crystal	system	functional	result
gaseous SbCl2(SH)⁻	doublet, anion of: dichloro(sulfanyl)antimony	ωB97X-D3(BJ)	distance from the Sb centre to the nearest ligand Cl atom 2.567 Å; longest centre–ligand distance r_max(Sb–Cl) 2.623 Å; distance between the antimony and sulfur atoms 2.410 Å; angle Cl-Sb-Cl 172 °; smallest angle subtended at antimony by its chlorine and sulfur neighbours 85 °; largest angle subtended at Sb by Cl and S 88 °
gaseous SbCl2(NMe2)⁻	doublet, anion of: dichloro(dimethylamido)antimony	ωB97X-D3(BJ)	distance from the Sb centre to the nearest ligand Cl atom 2.609 Å; longest centre–ligand distance r_max(Sb–Cl) 2.631 Å; distance between the antimony and nitrogen atoms 2.023 Å; angle Cl-Sb-Cl 171 °; smallest angle subtended at antimony by its chlorine and nitrogen neighbours 88 °; largest angle subtended at Sb by Cl and N 91 °
gaseous SbCl5⁺	doublet, cation of: antimony pentachloride	ωB97X-D3(BJ)	distance from the Sb centre to the nearest ligand Cl atom 2.223 Å; longest centre–ligand distance r_max(Sb–Cl) 3.330 Å; smallest Cl–Sb–Cl bond angle 71 °; widest angle at antimony between two Sb–Cl bonds 177 °